Computed values

| Formula | Symmetry | Functional | Elastic constant C44 [GPa] | Poisson's ratio (Hill average) | Longitudinal speed of sound in a polycrystal [km/s] | Transverse speed of sound in a polycrystal [km/s] | Elastic Debye temperature [K] |
|---|---|---|---|---|---|---|---|
| CuReO4 | I41cd | MACE-MPA-0+D3(BJ) (machine-learned potential) | 12.47 | 0.381 | 3.108 | 1.363 | 185.2 |